Task: estimate the RPA@r²SCAN result for monoclinic WPtS3Se (space group Pm).
Answer: formation energy -0.4 eV per atom

Q: What does MN15-L give for post-perovskite magnesium metagermanate (space group Cmcm) (biaxially strained by +2% in the (100) plane)?
A: The median photon energy hν for optical transitions is 11.81 eV.

Task: estimate the HSE06 result for SnCd3SeTe3 (space group Amm2).
Answer: computed lowest direct bandgap 1.451 eV

Task: estimate the TM result for triclinic InAu2Sb (space group P-1).
Answer: mean density of states in a window of roughly ±0.4 eV centred on E_F 0.410 states/eV per atom

Task: estimate the HISS result for Fe3Pt12Al (space group P4/mmm).
Answer: mean density of states in a window of roughly ±0.4 eV centred on E_F 0.306 states/eV per atom, spin polarization P close to the Fermi level -10.87 % and maximum local spin moment 4.002 Bohr magnetons

Q: What does PET-OMat-S (machine-learned potential) give for tetragonal LaEuTi2O6 (space group P4/mmm)?
A: The atomic volume is 12 Å3/atom.

Task: estimate the PET-OMat-S (machine-learned potential) result for hexagonal SrNiPdSi (space group P-6m2).
Answer: formation energy -0.6 eV per atom

Task: estimate the HISS result for MnFe3Ni12 (space group P4/mmm) (on the lattice of MnPd3Ni12).
Answer: net magnetic moment μ 1.5 μ_B/atom

Task: estimate the PBEsol result for trigonal ordered Cd2SnS0.5Te2.5 (space group P3m1).
Answer: mean density of states in a window of roughly ±0.4 eV centred on E_F 0.193 states/eV per atom, shear modulus (VRH average) 22.28 GPa, E_VRH 59.04 GPa, elastic stiffness c11 85.81 GPa, elastic stiffness c12 43.07 GPa and elastic stiffness c13 42.41 GPa

Q: What does PBEsol give for AlB2-type vanadium diboride (biaxially strained by -0.8% in the (0001) plane) (remark: without LO-TO splitting)?
A: The highest-frequency Γ mode without LO–TO splitting is 975 cm^-1.

Task: estimate the vdW-DF-C09 result for PtTe (space group R-3m).
Answer: mean density of states in a window of roughly ±0.2 eV centred on E_F 0.465 states/eV per atom and Fermi-surface average of v_F 8.037 10⁵ m/s

Q: What does MACE-MPA-0 (machine-learned potential) give for KHgTe (space group C2/m) (remark: without LO-TO splitting)?
A: The highest-frequency Γ mode without LO–TO splitting is 126 cm^-1.

Task: estimate the HSE06 result for tetragonal Ta2TiNb12 (space group I4/m).
Answer: computed band gap 0.0 eV

Task: estimate the PBEsol result for NpCuAsO (space group P4/nmm).
Answer: crystallographic density D_x 10.91 g cm⁻³, average nearest-neighbor distance 2.353 Å, a-axis length 3.804 Å, c 8.232 Å and ⟨d⟩ from the As site to its 4 NNs 2.427 Å

Task: estimate the r2SCAN result for trigonal Ti2RhCu3Al2 (space group P3m1).
Answer: formation energy -0.4 eV per atom

Q: What does optB88-vdW give for orthorhombic BaPdS2 (space group Cmcm) (biaxially strained by -1% in the (001) plane)?
A: The E_strained − E_unstrained is 1.781 meV/atom and the mean in-plane normal stress in the tension-positive convention is -1.125 GPa.

Q: What does GW (G₀W₀@HSE06) give for sulvanite-type copper tantalum sulfide (remark: doubtful: the step to a band edge, which was taken from another method's bands, may not hold here)?
A: The computed lowest direct bandgap is 3.457 eV.

Q: What does r2SCAN give for cubic W3Pt (space group Pm-3n) (using the Cr3Pt cell parameters)?
A: The mean density of states in a window of roughly ±0.2 eV centred on E_F is 0.604 states/eV per atom.

Q: What does r²SCAN+rVV10 give for Pb2SnSTeSe (space group Cmcm) (remark: doubtful: it includes the strain energy of another functional's geometry)?
A: The formation energy is -0.5 eV per atom.

Task: estimate the HSE06 result for monoclinic VPd6Au2 (space group C2/m) (+3% [001]/[010] shear strain).
Answer: mean density of states in a window of roughly ±0.2 eV centred on E_F 0.374 states/eV per atom, spin polarization P close to the Fermi level 20.55 % and maximum local spin moment 2.045 Bohr magnetons

Task: estimate the r2SCAN result for Ca2LaNbO6 (space group C2/m).
Answer: atomic volume 14 Å3/atom

Q: What does PET-OMAD-S (machine-learned potential) give for Al3B3Sb4As2 (space group P3m1)?
A: The formation energy is 0.2 eV per atom.

Q: What does PBEsol give for tetragonal Co5Al4 (space group I4/mmm) (biaxially strained by -3% in the (001) plane)?
A: The net magnetic moment μ is 0.3 μ_B/atom.

Task: estimate the HSE06 result for tetragonal Ti2CoCu (space group P4/mmm) (using the Ti2CoAu cell parameters).
Answer: net magnetic moment μ 0.5 μ_B/atom

Q: What does r2SCAN give for hexagonal ordered Hf2Sc0.5Ga0.5N (space group P-6m2) (uniaxial [1-100] strain of -1%)?
A: The atomic volume is 16 Å3/atom.

Task: estimate the PBEsol result for tetragonal thallium gallium telluride (space group I4/mcm).
Answer: formation energy -0.3 eV per atom

Task: estimate the r2SCAN result for tetragonal MnCu14Ge (space group P4/mmm).
Answer: crystallographic density D_x 8.877 g cm⁻³, average nearest-neighbor distance 2.538 Å, a-axis length 5.144 Å, c 7.190 Å and ⟨d⟩ from the Ge site to its 12 NNs 2.582 Å

Q: What does r2SCAN give for Cd2SeS (space group Pmc21)?
A: The atomic volume is 27 Å3/atom.

Task: estimate the MACE-MPA-0 (machine-learned potential) result for trigonal AuPdCo6In4 (space group P3m1).
Answer: elastic stiffness c44 18.67 GPa, ν (Hill average) 0.418, polycrystalline P-wave velocity 3.791 km s⁻¹, transverse wave speed c_T in a polycrystalline solid 1.419 km s⁻¹ and θ_D from the mean sound velocity 193.9 K

Q: What does PET-OMat-S+D3(BJ) (machine-learned potential) give for C26H28N4O2 (space group P21/c) (remark: without LO-TO splitting)?
A: The highest-frequency Γ mode without LO–TO splitting is 3130 cm^-1.

Task: estimate the PBEsol result for tetragonal Ta2Ir (space group I4/mmm) (uniaxial [001] strain of +2%).
Answer: mean density of states in a window of roughly ±0.2 eV centred on E_F 0.887 states/eV per atom, Fermi-surface average of v_F 4.156 10⁵ m/s, E_strained − E_unstrained 5.131 meV/atom and tension-positive uniaxial stress 5.346 GPa

Task: estimate the rVV10 result for alpha-Bi2SeO5 (space group Aem2) (+5.4% shear strain between [001] and [100]).
Answer: direction-averaged hole mass m_h (harmonic mean) 1.808 m0, E_strained − E_unstrained 4.028 meV/atom and shear stress component 1.440 GPa